DFT results

## AlB2N3 (Cm), -1% equibiaxial strain in (001)
r2SCAN+rVV10 results
volume per atom: 8.4 Å³ per atom